Relaxed structures from a DFT study of H2 adsorbed on Si-terminated Mo3Si(110) precovered with 14.8 O per nm²

They can include metastable forms and reference structures, such as a clean host or a free molecule. Learned potentials proposed many of the starting structures, and made any amorphous part.

A slab (H2Mo48O20Si24), relaxed in rev-vdW-DF2 with the first 32 atoms held:
94
Lattice="11.9807 0 0 -3.9936 11.2955 0 0 0 22.5" pbc="T T F"
Si 5.99 0 6
Si 9.984 1.412 6
Si 1.997 2.824 6
Si 5.99 4.236 6
Si -1.997 5.648 6
Si 1.997 7.06 6
Si 5.99 8.472 6
Si -1.997 9.884 6
Mo 0.499 0.706 6.865
Mo 3.494 0.706 6.865
Mo -0.499 3.53 6.865
Mo 8.486 3.53 6.865
Mo 4.493 6.354 6.865
Mo 7.488 6.354 6.865
Mo 0.499 9.178 6.865
Mo 3.494 9.178 6.865
Mo 7.987 0.706 7.729
Mo 5.99 2.118 7.729
Mo 3.994 3.53 7.729
Mo 1.997 4.942 7.729
Mo 0 6.354 7.729
Mo -1.997 7.766 7.729
Mo 7.987 9.178 7.729
Mo 5.99 10.589 7.729
Mo 1.498 2.118 8.594
Mo 10.483 2.118 8.594
Mo 6.489 4.942 8.594
Mo 9.485 4.942 8.594
Mo 2.496 7.766 8.594
Mo 5.491 7.766 8.594
Mo -1.498 10.589 8.594
Mo 1.498 10.589 8.594
Si 4.032 1.393 9.415
Si 7.949 2.843 9.415
Si 11.922 0.011 9.468
Si 0.059 4.225 9.468
Si 4.027 5.586 9.485
Si 7.987 7.035 9.486
Si 0 8.497 9.486
Si 3.961 9.946 9.484
Mo 9.429 0.699 10.337
Mo 2.551 3.537 10.337
Mo 1.517 6.291 10.325
Mo -1.425 6.403 10.34
Mo -2.569 9.128 10.34
Mo 6.47 9.241 10.325
Mo 6.462 0.724 10.412
Mo 5.519 3.512 10.412
Mo 1.939 0.659 11.017
Mo 10.042 3.576 11.017
Mo 3.994 7.766 10.992
Mo 6.013 6.412 11.181
Mo 1.975 9.119 11.179
Mo 0 2.118 11.311
Mo 8.079 5.007 11.35
Mo -0.092 10.524 11.351
Mo 4.196 2.011 11.962
Mo 7.785 2.225 11.962
Mo 0.643 5.005 12.134
Mo -0.396 7.738 12.086
Mo 8.384 7.793 12.086
Mo 7.344 10.527 12.134
Mo 3.516 4.891 12.17
Mo 4.471 10.643 12.171
Si 6.063 0.467 13.012
Si 5.917 3.769 13.011
O 4.433 0.245 13.11
O 11.228 1.159 13.133
O 0.754 3.077 13.133
O 7.548 3.991 13.11
O 8.837 6.022 13.115
O 6.524 7.223 13.082
O 1.465 8.312 13.075
O -0.849 9.509 13.115
Si 10.152 5.008 13.226
Si 2.774 7.307 13.232
Si 5.213 8.226 13.23
Si -2.165 10.522 13.227
Si 1.93 1.922 13.323
Si 10.051 2.313 13.323
O 2.178 5.77 13.519
O -0.574 6.057 13.542
O 8.561 9.473 13.541
O 5.809 9.762 13.519
O 8.713 1.377 13.576
O 5.99 2.118 13.588
O 3.269 2.857 13.577
O 4.961 4.86 13.681
O 3.025 10.672 13.683
O 1.836 0.549 14.278
O 10.144 3.686 14.278
O 3.994 7.768 14.281
H 0.79 7.314 15.957
H 1.121 7.974 16.098

A slab (H2Mo48O20Si24), relaxed in rev-vdW-DF2 with the first 32 atoms held:
94
Lattice="11.9807 0 0 -3.9936 11.2955 0 0 0 22.5" pbc="T T F"
Si 5.99 0 6
Si 9.984 1.412 6
Si 1.997 2.824 6
Si 5.99 4.236 6
Si -1.997 5.648 6
Si 1.997 7.06 6
Si 5.99 8.472 6
Si -1.997 9.884 6
Mo 0.499 0.706 6.865
Mo 3.494 0.706 6.865
Mo -0.499 3.53 6.865
Mo 8.486 3.53 6.865
Mo 4.493 6.354 6.865
Mo 7.488 6.354 6.865
Mo 0.499 9.178 6.865
Mo 3.494 9.178 6.865
Mo 7.987 0.706 7.729
Mo 5.99 2.118 7.729
Mo 3.994 3.53 7.729
Mo 1.997 4.942 7.729
Mo 0 6.354 7.729
Mo -1.997 7.766 7.729
Mo 7.987 9.178 7.729
Mo 5.99 10.589 7.729
Mo 1.498 2.118 8.594
Mo 10.483 2.118 8.594
Mo 6.489 4.942 8.594
Mo 9.485 4.942 8.594
Mo 2.496 7.766 8.594
Mo 5.491 7.766 8.594
Mo -1.498 10.589 8.594
Mo 1.498 10.589 8.594
Si 4.032 1.392 9.415
Si 7.949 2.843 9.415
Si 11.922 0.011 9.468
Si 0.059 4.225 9.468
Si 4.027 5.586 9.485
Si 7.987 7.035 9.486
Si 0 8.497 9.486
Si 3.961 9.946 9.484
Mo 9.429 0.699 10.337
Mo 2.551 3.537 10.336
Mo 1.517 6.291 10.325
Mo -1.425 6.403 10.34
Mo -2.569 9.128 10.34
Mo 6.47 9.241 10.325
Mo 6.462 0.724 10.412
Mo 5.519 3.512 10.412
Mo 1.939 0.659 11.017
Mo 10.042 3.576 11.017
Mo 3.994 7.766 10.992
Mo 6.013 6.412 11.181
Mo 1.975 9.119 11.179
Mo 0 2.118 11.311
Mo 8.079 5.007 11.35
Mo -0.092 10.524 11.351
Mo 4.196 2.011 11.962
Mo 7.785 2.225 11.962
Mo 0.643 5.005 12.133
Mo -0.396 7.738 12.086
Mo 8.383 7.793 12.086
Mo 7.344 10.527 12.134
Mo 3.516 4.89 12.17
Mo 4.471 10.643 12.171
Si 6.063 0.467 13.012
Si 5.917 3.769 13.011
O 4.433 0.245 13.11
O 11.228 1.159 13.133
O 0.753 3.077 13.133
O 7.548 3.99 13.109
O 8.837 6.022 13.114
O 6.524 7.222 13.082
O 1.464 8.311 13.076
O -0.849 9.509 13.115
Si 10.152 5.007 13.225
Si 2.774 7.307 13.232
Si 5.213 8.226 13.23
Si -2.165 10.522 13.227
Si 1.93 1.923 13.323
Si 10.051 2.312 13.323
O 2.179 5.77 13.518
O -0.574 6.056 13.542
O 8.561 9.473 13.541
O 5.809 9.762 13.519
O 8.713 1.377 13.576
O 5.99 2.118 13.588
O 3.269 2.857 13.576
O 4.962 4.86 13.681
O 3.025 10.671 13.683
O 1.836 0.549 14.278
O 10.144 3.685 14.278
O 3.994 7.768 14.281
H 0.727 7.214 15.893
H 1.064 7.841 16.137

A slab (H2Mo48O20Si24), relaxed in rev-vdW-DF2 with the first 32 atoms held:
94
Lattice="11.9807 0 0 -3.9936 11.2955 0 0 0 22.5" pbc="T T F"
Si 5.99 0 6
Si 9.984 1.412 6
Si 1.997 2.824 6
Si 5.99 4.236 6
Si -1.997 5.648 6
Si 1.997 7.06 6
Si 5.99 8.472 6
Si -1.997 9.884 6
Mo 0.499 0.706 6.865
Mo 3.494 0.706 6.865
Mo -0.499 3.53 6.865
Mo 8.486 3.53 6.865
Mo 4.493 6.354 6.865
Mo 7.488 6.354 6.865
Mo 0.499 9.178 6.865
Mo 3.494 9.178 6.865
Mo 7.987 0.706 7.729
Mo 5.99 2.118 7.729
Mo 3.994 3.53 7.729
Mo 1.997 4.942 7.729
Mo 0 6.354 7.729
Mo -1.997 7.766 7.729
Mo 7.987 9.178 7.729
Mo 5.99 10.589 7.729
Mo 1.498 2.118 8.594
Mo 10.483 2.118 8.594
Mo 6.489 4.942 8.594
Mo 9.485 4.942 8.594
Mo 2.496 7.766 8.594
Mo 5.491 7.766 8.594
Mo -1.498 10.589 8.594
Mo 1.498 10.589 8.594
Si 4.032 1.392 9.415
Si 7.949 2.843 9.415
Si 11.922 0.011 9.468
Si 0.059 4.225 9.468
Si 4.027 5.586 9.485
Si 7.987 7.035 9.486
Si 0 8.497 9.486
Si 3.961 9.946 9.484
Mo 9.429 0.699 10.337
Mo 2.551 3.537 10.336
Mo 1.517 6.291 10.325
Mo -1.425 6.403 10.34
Mo -2.569 9.128 10.34
Mo 6.47 9.241 10.325
Mo 6.462 0.724 10.412
Mo 5.519 3.512 10.412
Mo 1.939 0.659 11.017
Mo 10.042 3.576 11.017
Mo 3.994 7.766 10.992
Mo 6.013 6.412 11.18
Mo 1.975 9.119 11.179
Mo 0 2.118 11.311
Mo 8.079 5.007 11.35
Mo -0.092 10.524 11.351
Mo 4.196 2.011 11.962
Mo 7.785 2.225 11.962
Mo 0.643 5.005 12.133
Mo -0.396 7.738 12.086
Mo 8.384 7.793 12.086
Mo 7.344 10.527 12.134
Mo 3.516 4.891 12.17
Mo 4.471 10.643 12.172
Si 6.063 0.467 13.012
Si 5.917 3.769 13.011
O 4.433 0.245 13.11
O 11.228 1.159 13.133
O 0.754 3.077 13.133
O 7.548 3.991 13.11
O 8.837 6.022 13.114
O 6.525 7.222 13.082
O 1.464 8.311 13.076
O -0.849 9.508 13.115
Si 10.152 5.008 13.226
Si 2.774 7.307 13.233
Si 5.213 8.226 13.23
Si -2.165 10.522 13.226
Si 1.93 1.923 13.323
Si 10.051 2.313 13.323
O 2.179 5.77 13.518
O -0.574 6.056 13.542
O 8.561 9.473 13.541
O 5.809 9.762 13.519
O 8.713 1.377 13.576
O 5.99 2.118 13.588
O 3.269 2.857 13.577
O 4.962 4.861 13.681
O 3.025 10.672 13.683
O 1.837 0.549 14.278
O 10.144 3.686 14.278
O 3.994 7.768 14.281
H 0.883 7.218 15.957
H 1.211 7.874 16.123

A slab (H2Mo48O20Si24), relaxed in rev-vdW-DF2 with the first 32 atoms held:
94
Lattice="11.9807 0 0 -3.9936 11.2955 0 0 0 22.5" pbc="T T F"
Si 5.99 0 6
Si 9.984 1.412 6
Si 1.997 2.824 6
Si 5.99 4.236 6
Si -1.997 5.648 6
Si 1.997 7.06 6
Si 5.99 8.472 6
Si -1.997 9.884 6
Mo 0.499 0.706 6.865
Mo 3.494 0.706 6.865
Mo -0.499 3.53 6.865
Mo 8.486 3.53 6.865
Mo 4.493 6.354 6.865
Mo 7.488 6.354 6.865
Mo 0.499 9.178 6.865
Mo 3.494 9.178 6.865
Mo 7.987 0.706 7.729
Mo 5.99 2.118 7.729
Mo 3.994 3.53 7.729
Mo 1.997 4.942 7.729
Mo 0 6.354 7.729
Mo -1.997 7.766 7.729
Mo 7.987 9.178 7.729
Mo 5.99 10.589 7.729
Mo 1.498 2.118 8.594
Mo 10.483 2.118 8.594
Mo 6.489 4.942 8.594
Mo 9.485 4.942 8.594
Mo 2.496 7.766 8.594
Mo 5.491 7.766 8.594
Mo -1.498 10.589 8.594
Mo 1.498 10.589 8.594
Si 4.032 1.392 9.415
Si 7.949 2.843 9.415
Si 11.922 0.011 9.468
Si 0.059 4.225 9.468
Si 4.027 5.586 9.485
Si 7.987 7.035 9.486
Si 0 8.497 9.486
Si 3.961 9.946 9.484
Mo 9.429 0.699 10.337
Mo 2.551 3.537 10.336
Mo 1.517 6.291 10.325
Mo -1.425 6.403 10.34
Mo -2.569 9.128 10.34
Mo 6.47 9.241 10.325
Mo 6.462 0.724 10.412
Mo 5.519 3.512 10.412
Mo 1.939 0.659 11.017
Mo 10.042 3.576 11.017
Mo 3.994 7.766 10.992
Mo 6.013 6.412 11.181
Mo 1.975 9.119 11.179
Mo 0 2.118 11.311
Mo 8.079 5.007 11.35
Mo -0.092 10.524 11.351
Mo 4.196 2.011 11.962
Mo 7.785 2.225 11.962
Mo 0.643 5.005 12.133
Mo -0.396 7.738 12.085
Mo 8.383 7.793 12.086
Mo 7.344 10.527 12.134
Mo 3.516 4.891 12.17
Mo 4.471 10.643 12.171
Si 6.063 0.467 13.012
Si 5.917 3.769 13.011
O 4.433 0.245 13.11
O 11.228 1.159 13.133
O 0.754 3.077 13.133
O 7.548 3.991 13.109
O 8.837 6.022 13.114
O 6.524 7.222 13.082
O 1.464 8.312 13.076
O -0.849 9.509 13.115
Si 10.152 5.008 13.225
Si 2.774 7.307 13.233
Si 5.213 8.226 13.23
Si -2.165 10.522 13.226
Si 1.93 1.923 13.323
Si 10.051 2.313 13.323
O 2.179 5.77 13.518
O -0.574 6.056 13.542
O 8.561 9.473 13.541
O 5.809 9.762 13.519
O 8.713 1.378 13.576
O 5.99 2.118 13.588
O 3.269 2.857 13.577
O 4.961 4.861 13.681
O 3.025 10.672 13.683
O 1.836 0.549 14.278
O 10.145 3.686 14.278
O 3.994 7.768 14.281
H 0.838 7.189 15.939
H 1.17 7.833 16.14

A slab (H2Mo48O20Si24), relaxed in rev-vdW-DF2 with the first 32 atoms held:
94
Lattice="11.9807 0 0 -3.9936 11.2955 0 0 0 22.5" pbc="T T F"
Si 5.99 0 6
Si 9.984 1.412 6
Si 1.997 2.824 6
Si 5.99 4.236 6
Si -1.997 5.648 6
Si 1.997 7.06 6
Si 5.99 8.472 6
Si -1.997 9.884 6
Mo 0.499 0.706 6.865
Mo 3.494 0.706 6.865
Mo -0.499 3.53 6.865
Mo 8.486 3.53 6.865
Mo 4.493 6.354 6.865
Mo 7.488 6.354 6.865
Mo 0.499 9.178 6.865
Mo 3.494 9.178 6.865
Mo 7.987 0.706 7.729
Mo 5.99 2.118 7.729
Mo 3.994 3.53 7.729
Mo 1.997 4.942 7.729
Mo 0 6.354 7.729
Mo -1.997 7.766 7.729
Mo 7.987 9.178 7.729
Mo 5.99 10.589 7.729
Mo 1.498 2.118 8.594
Mo 10.483 2.118 8.594
Mo 6.489 4.942 8.594
Mo 9.485 4.942 8.594
Mo 2.496 7.766 8.594
Mo 5.491 7.766 8.594
Mo -1.498 10.589 8.594
Mo 1.498 10.589 8.594
Si 7.938 2.842 9.378
Si 0.075 4.225 9.398
Si 3.983 5.628 9.414
Si 7.99 7.072 9.438
Si 11.942 0.017 9.461
Si 3.962 1.457 9.456
Si 0.009 8.436 9.459
Si 4.012 9.922 9.483
Mo -1.47 6.435 10.333
Mo 6.481 0.759 10.367
Mo 5.462 3.459 10.366
Mo 2.512 3.578 10.428
Mo 1.472 6.31 10.401
Mo -2.538 9.094 10.371
Mo 6.504 9.274 10.421
Mo 9.399 0.676 10.46
Mo 10.041 3.638 10.927
Mo 3.97 7.762 11.05
Mo -0.029 10.575 11.012
Mo 1.927 0.64 11.131
Mo 6.021 6.42 11.075
Mo 1.996 9.205 11.12
Mo 8.025 5.011 11.212
Mo 0.021 2.081 11.339
O 9.111 2.158 11.99
Mo 0.172 4.836 11.982
Mo 3.879 5.176 12.035
Mo 4.37 1.963 12.119
Mo 7.647 10.696 12.123
Mo -0.488 7.672 12.2
Mo 4.267 10.382 12.221
Mo 8.519 7.817 12.297
Mo 7.083 1.847 12.419
Si 6.146 4.119 12.795
Si 2.184 3.398 13.022
Si 1.994 6.684 12.989
O 3.617 7.068 13.018
O 6.508 7.147 12.955
O 0.568 3.07 13.125
Si 6.099 8.745 13.107
O 2.424 9.869 13.112
O -2.511 11.204 13.106
O 8.595 5.765 13.194
Si -1.303 10.078 13.222
O 11.069 1.089 13.262
Si 9.867 4.722 13.299
Si 1.096 10.835 13.305
O -1.884 8.53 13.521
O 5.609 1.076 13.641
Si 9.657 1.805 13.566
O 2.151 5.046 13.606
O -0.787 5.646 13.61
O 7.602 9.257 13.644
O 3.226 2.401 13.747
O 4.958 4.754 13.71
O 0.926 7.621 13.721
O 8.353 0.849 13.83
O 4.88 9.398 13.904
O 9.678 3.328 14.224
O -0.121 10.411 14.352
H 6.277 3.381 15.947
H 7.018 3.301 16.048

A slab (Mo48O20Si24), relaxed in rev-vdW-DF2 with the first 32 atoms held:
92
Lattice="11.9807 0 0 -3.9936 11.2955 0 0 0 22.5" pbc="T T F"
Si 5.99 0 6
Si 9.984 1.412 6
Si 1.997 2.824 6
Si 5.99 4.236 6
Si -1.997 5.648 6
Si 1.997 7.06 6
Si 5.99 8.472 6
Si -1.997 9.884 6
Mo 0.499 0.706 6.865
Mo 3.494 0.706 6.865
Mo -0.499 3.53 6.865
Mo 8.486 3.53 6.865
Mo 4.493 6.354 6.865
Mo 7.488 6.354 6.865
Mo 0.499 9.178 6.865
Mo 3.494 9.178 6.865
Mo 7.987 0.706 7.729
Mo 5.99 2.118 7.729
Mo 3.994 3.53 7.729
Mo 1.997 4.942 7.729
Mo 0 6.354 7.729
Mo -1.997 7.766 7.729
Mo 7.987 9.178 7.729
Mo 5.99 10.589 7.729
Mo 1.498 2.118 8.594
Mo 10.483 2.118 8.594
Mo 6.489 4.942 8.594
Mo 9.485 4.942 8.594
Mo 2.496 7.766 8.594
Mo 5.491 7.766 8.594
Mo -1.498 10.589 8.594
Mo 1.498 10.589 8.594
Si 4.032 1.392 9.415
Si 7.949 2.843 9.415
Si 11.922 0.011 9.468
Si 0.059 4.225 9.468
Si 4.027 5.586 9.485
Si 7.987 7.035 9.486
Si 0 8.496 9.486
Si 3.96 9.946 9.485
Mo 9.429 0.699 10.336
Mo 2.551 3.537 10.336
Mo 1.517 6.291 10.325
Mo -1.425 6.403 10.34
Mo -2.569 9.129 10.34
Mo 6.47 9.241 10.325
Mo 6.462 0.724 10.411
Mo 5.519 3.512 10.411
Mo 1.938 0.659 11.017
Mo 10.042 3.577 11.017
Mo 3.994 7.766 10.992
Mo 6.013 6.412 11.18
Mo 1.974 9.12 11.18
Mo 0 2.118 11.311
Mo 8.079 5.006 11.35
Mo -0.092 10.524 11.35
Mo 4.195 2.011 11.961
Mo 7.785 2.225 11.961
Mo 0.643 5.004 12.134
Mo -0.397 7.738 12.086
Mo 8.383 7.793 12.086
Mo 7.344 10.527 12.134
Mo 3.516 4.889 12.17
Mo 4.471 10.642 12.17
Si 6.063 0.467 13.011
Si 5.918 3.769 13.011
O 4.432 0.246 13.109
O 11.228 1.159 13.132
O 0.753 3.077 13.132
O 7.548 3.991 13.109
O 8.837 6.022 13.114
O 6.524 7.222 13.081
O 1.462 8.309 13.082
O -0.85 9.509 13.114
Si 10.152 5.008 13.226
Si 2.774 7.306 13.229
Si 5.213 8.226 13.229
Si -2.166 10.523 13.226
Si 1.93 1.922 13.323
Si 10.051 2.312 13.323
O 2.178 5.77 13.518
O -0.574 6.057 13.54
O 8.561 9.473 13.54
O 5.809 9.762 13.518
O 8.712 1.377 13.575
O 5.991 2.118 13.588
O 3.268 2.857 13.576
O 4.961 4.86 13.681
O 3.025 10.671 13.68
O 1.836 0.549 14.278
O 10.144 3.686 14.277
O 3.994 7.766 14.279
